First-principles data

scandium copper oxide Sc3CuO (Cmcm), (110) surface plane, 9.4 Å thick layer; HISS; computed band gap Eg 0.00 eV
strontium phosphide SrP4 (P2_1/c), neutral P vacancy (3-fold site), 30 atoms/cell; r2SCAN; average outward relaxation of the first-neighbor shell around the defect -0.162 angstrom; max. displacement of host atoms 0.986 angstrom
potassium lanthanum iron oxide KLaFe2O6 (P4/mmm), Mn-for-Fe substitution, sublattice concentration 1/8; PBEsol+DMFT; long-time d-shell moment in the paramagnet (maximum over sites) 4.169 μB; largest instantaneous d-shell magnetic moment 4.269 μB
magnesium chromium nickel oxide Mg6CrNiO8 (P4/mmm), neutral Mg vacancy (site 2 of 3), 32 atoms/cell; PBEsol; N(E) within ~0.4 eV of EF 0.214 states/eV per atom; spin polarisation near the Fermi level 22.31 %; M_tot per cell 8.928 μB; maximum spin magnetic moment on a single atom 2.544 μB
La-Y-Ru-Pd compound LaYRuPd (F-43m); MACE-MPA-0 (machine-learned potential); wavenumber of the lowest-lying optical phonon at the Brillouin zone centre (negative if imaginary) 65.49 1/cm
palladium telluride Pd3Te (I-4), (110) surface plane, 14.4 Å thick layer; HSE06 (remark: doubtful: it includes the strain energy of another functional's geometry); surface energy σ 0.59 J m-2
Ir-Rh compound IrRh (Pmmn), (110) surface plane, 4.4 Å thick layer; LDA; electron work function 5.50 eV
Mn-Pd compound Mn3Pd7 (C2/m), (100) surface plane, 20.3 Å thick layer; r2SCAN (remark: not the ground state); magnetization M 1.44 μB per atom
K3F2Br (Immm), (100) surface, 4.3 Å film; HSE06; surface energy σ 0.24 J m-2
osmium bismuth selenide OsBiSe (P2_1/c), (010) surface plane, 12.8 Å thick layer; PBEsol; ionization energy 4.59 eV
mercury selenide HgSe (Pmn2_1), (100) surface plane, 7.9 Å thick layer; LDA (remark: doubtful: a label or description may not fit the structure that was computed); ionization energy 5.24 eV [measured: HgSe (F-43m): ionisation energy 5.8 eV (photoelectric threshold)]
Mn-Zn-Ga compound Mn2ZnGa9 (P1), dopants far apart; r2SCAN; N(E) within ~0.4 eV of EF 0.468 states/eV per atom; spin polarisation near the Fermi level -40.14 %; M_tot per cell 12.04 μB; maximum spin magnetic moment on a single atom 3.144 μB
SrZrO3 (Pnma), In substituting for Zr, 1 in 8; r2SCAN; M_tot per cell 1 μB; maximum spin magnetic moment on a single atom 0.122 μB
Pd-Ni compound PdNi4 (I4/m), (110) surface plane, 4.0 Å thick layer; PBEsol+DMFT; long-time d-shell moment in the paramagnet (maximum over sites) 0.857 μB; largest instantaneous d-shell magnetic moment 1.038 μB; QP mass enhancement 7.276
Ca2Pd3NiAs4 (P-4m2), neutral Ni interstitial, 30-atom cell; PBEsol; N(E) within ~0.4 eV of EF 0.490 states/eV per atom
barium tin oxide BaSn2O3 (C2), neutral Ba vacancy (4-fold site), 36-atom supercell, referenced to the pure elements; HSE06 (remark: doubtful: it includes the strain energy of another functional's geometry); formation energy 7.16 eV
cobalt palladium nickel silicide CoPdNi2Si4 (Pm); SevenNet-0 (machine-learned potential); incompressibility 160 GPa
Ti-Co compound Ti4Co (I4/m), (100) surface plane, 14.0 Å thick layer; PBEsol; surface energy σ 2.28 J m-2
strontium cerium gold germanide SrCe2Au6Ge6 (Fmmm); SevenNet-l3i5 (machine-learned potential); highest Γ-point phonon frequency of the simulation cell 214.6 1/cm
barium sulfide BaS3 (Aea2), (100) surface plane, 3.4 Å thick layer; HSE06; surface energy σ 0.28 J m-2
palladium aluminum sulfide Pd2AlS3 (Cm); PET-MAD-S 1.6 (machine-learned potential); enthalpy of formation -0.69 eV per atom
Hf3ZrTi2Ag6 (Cmm2); r2SCAN; N(E) within ~0.4 eV of EF 0.531 states/eV per atom; Hill shear modulus 53.61 GPa; aggregate Young's modulus Y (VRH) 140.6 GPa; energy relative to the composition-weighted average of HfZrAg2 and HfTiAg2 in their P4mm forms 8.126 meV/atom; ν (Hill average) 0.311; longitudinal wave velocity of the polycrystalline aggregate 4.381 km s⁻¹
InGaAl8P8Sb2 (C2); r2SCAN; volume 22.5 Å³ per atom
Ca-Pt-Pd-Ga compound CaPtPdGa2 (I-4m2), Al-for-Ga substitution, sublattice concentration 1/10; WC (remark: doubtful: it includes the strain energy of another functional's geometry); substitution energy E_sub -0.13 eV
CaSO4 (I4_1/a), In-for-Ca substitution, sublattice concentration 1/8; r2SCAN; computed largest energy gap near the Fermi level 3.288 eV; computed ε(lowest unoccupied) − ε(highest occupied) 0.166 eV
Hf6ZrN7 (C2/m), S substituting for N (site 3 of 4), 1 in 21; PBEsol; substitution energy E_sub 2.57 eV
CoPd2Ge7Sb (P1); PET-OMat-S (machine-learned potential); volume 18.9 Å³ per atom
niobium vanadium molybdenum silicide Nb3VMo2Si2 (Pmm2); r2SCAN; volume 15.2 Å³ per atom
ThSi2-type YSi2 (I4_1/amd), Ge-for-Si substitution, sublattice concentration 1/20; HISS; N(E) within ~0.4 eV of EF 0.334 states/eV per atom
barium copper phosphide BaCu2P4 (Fddd), (010) surface plane, 12.6 Å thick layer; PBEsol; surface energy σ 0.80 J m-2
Nb-Ir-Cu-Al compound NbIrCuAl (F-43m), (110) surface plane, 4.3 Å thick layer; HSE06; computed band gap Eg 0.00 eV
Ta-Nb-Al compound Ta2NbAl9 (I4/mmm), Fe-for-Al substitution (site 4 of 4), sublattice concentration 1/36; r²SCAN+rVV10 (remark: doubtful: it includes the strain energy of another functional's geometry); substitution energy E_sub 1.13 eV